Computed values

crystal  case  method  remark  result
oxygen vacancy in low-density amorphous InGaZnO4 (5.24 g/cm³)  168-atom model no. 1  DD-PBE0 + transition-state theory with r2SCAN prefactors  a learned potential made the glass; not checked against measurements; corrected for the glass's own relaxation  log10 of the Arrhenius prefactor of the diffusivity in cm²/s for charge +2 between 100 and 400 °C -1.8
amorphous In2O3 containing an H_i defect  180-atom model no. 1  HSE06 (relaxed in HSE06) + transition-state theory with r2SCAN prefactors  a learned potential made the glass; the activation energy is too high, to judge by measurements  log10 of the Arrhenius prefactor of the diffusivity in cm²/s for charge +1 between 100 and 400 °C -2.0
O-vacancy defect in an a-In-Zn-O film composition of In:Zn = 5:1 (atomic)  174-atom model no. 1  HSE06 (relaxed in HSE06) + transition-state theory with r2SCAN prefactors  a learned potential made the glass; not checked against measurements  log10 of the Arrhenius prefactor of the diffusivity in cm²/s for charge +2 between 100 and 400 °C -1.8
interstitial H in amorphous In-Ga-Zn oxide (In:Ga:Zn = 2:1:3)  162-atom sample no. 7  HSE06 + transition-state theory with r2SCAN prefactors  a learned potential made the glass; the activation energy is too high, to judge by measurements  log10 of the Arrhenius prefactor of the diffusivity in cm²/s for charge +1 between 100 and 400 °C -1.8